Pb5SnSe4S2 (space group P2/m)
functional: r²SCAN-L
remark: doubtful: it includes the strain energy of another functional's geometry
formation energy: -0.63 eV per atom

MgCd3Se3Te (space group P3m1), Br substitutional on Se (site 3 of 3), 1 in 12
functional: LDA
remark: doubtful: it includes the strain energy of another functional's geometry
substitution energy: 0.45 eV

MgTaIrZn (space group F-43m), (110) surface, 4.4 Å film
functional: LDA
remark: doubtful
work function: 4.22 eV

1T-VSe2, I substitutional on Se, 1 in 18
functional: r²SCAN+D3(BJ)
density of states within about 0.4 eV of the Fermi level: 0.489 states/eV per atom
spin polarisation near the Fermi level: 74.64 %
net spin moment of the cell: 10.56 μB
largest spin moment on one atom: 1.547 μB

Mg2Ga3AlO8 (space group C2/m), neutral missing O atom (next to 1 Al, 1 Ga and 2 Mg), 28-atom cell, from the pure elements
functional: MACE-MPA-0+D3(BJ) (machine-learned potential)
formation energy: 5.76 eV

Ti6In2O (space group Fm-3m)
functional: SevenNet-l3i5 (machine-learned potential)
shear modulus (Hill average): 38.99 GPa
Young's modulus (Hill average): 106.2 GPa
elastic constant C11: 164.5 GPa
elastic constant C12: 109.9 GPa
elastic constant C44: 49.50 GPa
Poisson's ratio (Hill average): 0.362

Co7Cu (space group R-3m)
functional: optB88-vdW
density of states within about 0.4 eV of the Fermi level: 1.116 states/eV per atom
spin polarisation near the Fermi level: -63.16 %
largest spin moment on one atom: 1.628 μB

SrMg2F6(11-20) slab (space group P-31m), 7.9 Å film
functional: LDA
surface energy: 0.93 J/m²